DFT results

PBEsol gives ordered Ba2HgAs0.5P1.5 (P1, #1) (P1 site ordering, fraction of unlike pairs = 38%) (remark: doubtful: it relaxed to a cell whose proportions differ from the given one's by over 8%) a cell volume per atom of 29.8 Å3/atom.